Computed values

crystal; case; functional; remark; Ta 4f7/2 core-level shift with respect to the substrate line [eV]
bare cubic TaN(100), distorted; "surface Ta atom (bonded to 5 N, and to O of the adsorbate; 0.5 Å below the adsorbate-free surface's top heavy atom; one of 2 alike) beside intact adsorbed O2, coverage 0.65 per nm²"; RPBE ΔSCF on r²SCAN+rVV10 geometries; "its lab check passed, but had no case like this; the thin slab distorts; the surface is metastable, as it has a lower form; the slab is probably too thin, so it may be 0.4 eV off; at best metastable, as a reacted form is lower"; -0.16